First-principles data

compound	case	theory	remark	result
bare C54-TiSi2(001)	MoO2Cl2 adsorbed on a full inhibitor layer of butanethiol (bound by BuSH → C4H9S* + H*; 5.1 per nm²), less one molecule per cell,, 1.57 nm² cell	r2SCAN+rVV10	not checked against measurements; the slab has a lower form	molecular adsorption energy (negative if bound) -2.12 eV
amorphous In-Ga-Zn-O (In:Ga:Zn = 5:1:6)	O atom (bonded to 2 In and 2 Zn; 3.80 Å from the defect) at an O vacancy holding two H (charge 0; as two H on metals; the missing O was bonded to 1 In and 3 Zn; nearest metals Zn at 1.9 Å, Zn at 1.9 Å, In at 2.1 Å, Zn at 2.2 Å and In at 3.6 Å)	r²SCAN	not checked against measurements; a learned potential made the glass; with the core hole its sign may differ	initial-state O 1s core-level binding energy shift relative to the O average in the defect-free film -0.26 eV; ΔE_B(O 1s, initial state) with respect to the same site in the defect-free cell 0.01 eV
otherwise adsorbate-free InP(001) in the 2×4 mixed-dimer structure	reaction Cl* + H* → HCl(g) (recombinative desorption) at the two atoms of one dimer (In-Cl and P-H), 2.77 nm² surface cell	rev-vdW-DF2//r2SCAN+rVV10	not checked against measurements	reaction energy with products at infinite separation 1.39 eV
B + Sb system (two neutral atoms in free space)	classical trajectories on the repulsive branch of the lowest potential curve found, at the stated c.m. energy	scalar-relativistic r2SCAN	not checked against measurements	cross section for momentum transfer at an energy of 100 eV 2.66 Å²; cross section for momentum transfer at an energy of 300 eV 1.49 Å²; cross section for momentum transfer at an energy of 1000 eV 0.694 Å²; cross section for momentum transfer at an energy of 3000 eV 0.294 Å²
hexagonal La₂O₃	F interstitial defect (Fᵢ)	r²SCAN	the guest may have taken a host atom's site	F–La nearest-neighbour bond length for charge +1 2.45 Å
cyclo[C(CH₂CH₃)(SiH₃)CHCHCHCH](ad) → C2H5C5H4(ad) + SiH₃(ad) on NiSi(111) (Ni/Si termination)	-	rev-vdW-DF2	not checked against measurements	energy change of the surface reaction, each species adsorbed on its own -1.17 eV
α-cristobalite SiO₂(101) with a single-silanol density of 4.9 nm⁻²	band of the O-H stretch of hydrogen-bonded OH bonded to Si (one mode per cell) at the reacting site after the step Mo(CO)6 → Mo(CO)5* + CO, cell area 1.6 nm²	GGA-PBEsol	not checked against measurements; the product may have lower forms; rough, from few k-points	per-cell infrared absorption intensity summed over x and y in the surface plane 860 km/mol
self-trapped holes (a peroxide at charge +2) in amorphous In2O3	on atoms within a few Å of an O site at the top of the valence band, originally bonded to In at 2.06 Å, In at 2.10 Å, In at 2.12 Å	HISS	a learned potential made the glass; not checked against measurements, and a related check on crystals missed; a single hole may be bound too weakly; one site in one model; includes a lasting rearrangement of the glass	(2+/+) charge transition level below the CBM 1.59 eV; donor ionization energy (+/0) 1.42 eV; (2+/+) charge transition level above the VBM 1.24 eV; (+/0) charge transition level above the VBM 1.41 eV